HSE06 hybrid DFT gives a substitutional vanadium impurity at the Al site in w-AlN (charge -1, spin 3/2, about C1 symmetry, nucleus: Al with 4 N at 1.86 to 1.91 Å, 3.03 Å from the atom with the most spin) (remark: the isotropic part lacks core polarization) a smallest-magnitude principal value of the ²⁷Al hyperfine tensor of 3.89 MHz, a principal ²⁷Al hyperfine coupling of second-largest magnitude of 4.22 MHz and a ²⁷Al principal hyperfine constant A<sub>ii</sub> (largest in magnitude) of 6.03 MHz.